Simulation summary

r2SCAN+rVV10 predicts that NbCl5 adsorbed on TiN(111), with a full layer of NH in the places of the next N (coverage 1.08 per nm², intact) (remark: an idealized termination) has a shortest hydrogen bond (N-H···Cl, from the surface's H to the acceptor) of 2.54 Å and a largest change in Nb-Cl bond length on adsorption of 0.112 Å. r2SCAN+rVV10 gives EtSH adsorbed on β-Si3N4(10-10) with 4.5 NH2 and 4.5 NH per nm² (adsorbed without dissociation, 0.76/nm²) a shortest hydrogen bond (S-H···N, from the adsorbate's H to the acceptor) of 2.27 Å. r2SCAN+rVV10 predicts that O$_{3}$ adsorbate on zinc-blende ZnS(110) carrying one H$_{2}$S per outermost Zn, a third of them dissociated (SH + H) (adsorbed without dissociation, 0.82/nm²) (remark: at best metastable, as a reacted form is lower in r2SCAN+rVV10) has a shortest hydrogen bond (S-H···O, from the surface's H to the acceptor) of 2.11 Å and a largest change in O-O bond length on adsorption of 0.038 Å. r2SCAN+rVV10 gives SiH2(NHtBu)2 adsorbed on hydroxylated rutile SnO2(110), with 4.7 terminal OH and 4.7 bridging OH per nm² (adsorbed without dissociation, 0.58/nm²) (remark: at best metastable, as a reacted form is lower in r2SCAN+rVV10) a shortest hydrogen bond (O-H···N, from the surface's H to the acceptor) of 1.84 Å, a largest change in Si-N bond length on adsorption of 0.029 Å, a largest change in C-N bond length on adsorption of 0.023 Å and a largest change in N-H bond length on adsorption of 0.014 Å.